First-principles data

alpha-Bi₂O₅Se, (100)-plane biaxial strain: -3% by r2SCAN+D3(BJ) → longest O–neighbour distance in the first coordination sphere 2.428 Å, strain along the (100) plane normal 2.751 %
orthorhombic NbO₅Ta in Pmm2 by PBE → longest O–neighbour distance in the first coordination sphere 2.125 Å